{"compound": "Si (silicon)", "system": "Al_Si-N_Si pair, charge -1, spin 1/2, about Cs symmetry, nucleus: Si with 3 Si at 2.33 Å, with the most spin", "method": "HSE", "remark": "the isotropic part lacks core polarization", "²⁹Si isotropic hyperfine coupling constant [MHz]": -269, "anisotropic part b of the silicon-29 hyperfine interaction (where A∥ = a + 2b) [MHz]": -58.5}
{"compound": "β-Si3N4", "space_group": "P63/m", "system": "C on Si's site, charge -3, spin 1/2, about C1 symmetry, nucleus: Si with 4 N at 1.71 to 2.13 Å and 1 C at 1.94 Å, 1.94 Å from the atom with the most spin", "method": "PBEsol on HSE06 geometries", "remark": "this charge is never the stable one; the isotropic part lacks core polarization", "²⁹Si isotropic hyperfine coupling constant [MHz]": 21.0, "anisotropic part b of the silicon-29 hyperfine interaction (where A∥ = a + 2b) [MHz]": 1.06}
{"compound": "4H-SiC", "space_group": "P63mc", "system": "N on C's site next to O on C's site, 4H polytype, charge 0, spin 1/2, on the hexagonal site of C and the quasi-cubic site of C, about Cs symmetry, nucleus: Si with 3 C at 1.86 to 2.00 Å and 1 Si at 2.47 Å, 2.47 Å from the atom with the most spin", "method": "DD-PBE0 on HSE06 geometries", "remark": "this charge is never the stable one; the isotropic part lacks core polarization", "²⁹Si isotropic hyperfine coupling constant [MHz]": -25.0, "anisotropic part b of the silicon-29 hyperfine interaction (where A∥ = a + 2b) [MHz]": -2.07}
{"compound": "alpha-quartz SiO2", "space_group": "P3221", "system": "F on O's site next to Ge on Si's site, charge 0, spin 1/2, about C1 symmetry, nucleus: Si with 4 O at 1.60 to 1.61 Å, 3.17 Å from the atom with the most spin", "method": "DD-PBE0 on HSE06 geometries", "remark": "the isotropic part lacks core polarization", "²⁹Si isotropic hyperfine coupling constant [MHz]": -5.04, "anisotropic part b of the silicon-29 hyperfine interaction (where A∥ = a + 2b) [MHz]": -1.25}